Computed values

formula	symmetry	case	method	remark	result
tetragonal In2Zn2Na	No. 139	lattice fixed to that of NaZn2Al2	optB88-vdW	-	D(E) averaged from about 0.2 eV below to about 0.2 eV above E_F 0.343 states/eV per atom
trigonal MoTiCN	No. 156	-1% [1-100] uniaxial strain	DFT-PBE	-	D(E) averaged from about 0.2 eV below to about 0.2 eV above E_F 0.370 states/eV per atom; strain-induced change in total energy 1.537 meV per atom; tension-positive uniaxial stress -4.659 GPa
trigonal TaSi3C4	No. 156	-	DFT (LDA)	-	D(E) averaged from about 0.2 eV below to about 0.2 eV above E_F 0.303 states/eV per atom
Ta3W2C5	I4/mmm	+1.6% biaxial strain in the (001) plane	DFT-PBE	-	D(E) averaged from about 0.2 eV below to about 0.2 eV above E_F 0.398 states/eV per atom; strain-induced change in total energy 13.69 meV per atom; average in-plane stress (σ_xx + σ_yy)/2 (tensile > 0) 11.90 GPa
PtPbSTe	R3m	-	DFT-PBEsol	-	D(E) averaged from about 0.2 eV below to about 0.2 eV above E_F 0.401 states/eV per atom; average electron speed at the Fermi level 6.955 10⁵ m/s
trigonal Pb3Ge2Sn	No. 156	-	DFT-PBEsol	-	D(E) averaged from about 0.2 eV below to about 0.2 eV above E_F 0.199 states/eV per atom
rhombohedral FeAg2O2	No. 166	-	DFT-PBE	-	D(E) averaged from about 0.2 eV below to about 0.2 eV above E_F 0.661 states/eV per atom; spin polarisation near the Fermi level -82.50 %; largest on-site spin moment 1.278 μB
trigonal Ti2ZrN3	No. 164	+3% (0001) biaxial strain	DFT-PBEsol	-	D(E) averaged from about 0.2 eV below to about 0.2 eV above E_F 0.379 states/eV per atom; strain-induced change in total energy 26.38 meV per atom; average in-plane stress (σ_xx + σ_yy)/2 (tensile > 0) 13.64 GPa
tetragonal SeMoO6	No. 123	P = 2.5 GPa	DFT (r2SCAN)	-	D(E) averaged from about 0.2 eV below to about 0.2 eV above E_F 0.308 states/eV per atom
rutile WO2	P42/mnm	-	DFT-PBE	-	D(E) averaged from about 0.2 eV below to about 0.2 eV above E_F 0.253 states/eV per atom
tetragonal CrTiCN	No. 123	-	DFT-PBEsol	not the ground state	D(E) averaged from about 0.2 eV below to about 0.2 eV above E_F 0.621 states/eV per atom; average electron speed at the Fermi level 3.257 10⁵ m/s; spin polarisation near the Fermi level 50.46 %; largest on-site spin moment 1.733 μB
hexagonal Co3Ti3Ge2Si	No. 174	+4.5% shear deformation between [11-20] and [1-100]	DFT-PBE	-	D(E) averaged from about 0.2 eV below to about 0.2 eV above E_F 0.766 states/eV per atom
orthorhombic NbNCl	No. 31	-	DFT (LDA)	-	D(E) averaged from about 0.2 eV below to about 0.2 eV above E_F 0.390 states/eV per atom
rhombohedral FeRuBi2O6	No. 146	(0001) biaxial strain, ε_∥ = -1.5%, ε_⊥ = 0	DFT-PBEsol	doubtful	D(E) averaged from about 0.2 eV below to about 0.2 eV above E_F 0.658 states/eV per atom; spin polarisation near the Fermi level 20.03 %
SbRuFe2O6	R3	-	DFT (LDA)	-	D(E) averaged from about 0.2 eV below to about 0.2 eV above E_F 0.638 states/eV per atom; spin polarisation near the Fermi level -41.18 %; largest on-site spin moment 3.494 μB
monoclinic Sn2Cu3Ni3	No. 6	-	DFT (r2SCAN)	-	D(E) averaged from about 0.2 eV below to about 0.2 eV above E_F 0.457 states/eV per atom